First-principles data

We ran DD-PBE0 on HSE06 geometries on a S_Si-Pt_Si pair in diamond cubic elemental silicon (No. 227) (charge -1, spin 1/2, about Cs symmetry, nucleus: Pt with 4 Si at 2.35 to 2.79 Å and 1 S at 2.40 Å, part of the defect and with the most spin) (remark: transition-metal guests' couplings missed their lab check; this charge is never the stable one; much of the isotropic part may be the PAW potential's error; the orbital term is left out, and may be large) and found that its isotropic ¹⁹⁵Pt hyperfine coupling constant A_iso is -193 MHz. We ran HSE on Pt on Al's site in wurtzite AlN (P63mc) (charge 0, spin 3/2, about C3v symmetry, nucleus: Pt with 4 N at 2.09 to 2.10 Å, part of the defect and with the most spin) (remark: transition-metal guests' couplings missed their lab check; much of the isotropic part may be the PAW potential's error; the orbital term is left out, and may be large) and found that its isotropic ¹⁹⁵Pt hyperfine coupling constant A_iso is -941 MHz.